First-principles data

## Rh(111) (clean surface), surface Rh atom (bonded to 9 Rh, and to F of the adsorbate; level with the adsorbate-free surface's top heavy atom; one of 5 alike) beside reacted SF6 (split into F3S (on Rh) and 3 × F (on Rh)), at a coverage of 1.01/nm²
PBEsol ΔSCF on r2SCAN+rVV10 geometries results
remark: its lab check passed, but had no case like this; other products may be lower
Rh 3d5/2 XPS peak position on a Fermi-referenced binding-energy scale calibrated with one measured line: 306.85 eV
EB(Rh 3d5/2) − EB(substrate Rh 3d5/2): -0.36 eV